Simulation summary

| Formula | Symmetry | Theory | Remark | Calculated direct band gap [eV] |
|---|---|---|---|---|
| lithium barium erbium sulfide (LiBaErS3) | Cmcm | HSE06 hybrid DFT | 4f levels left out | 2.91 |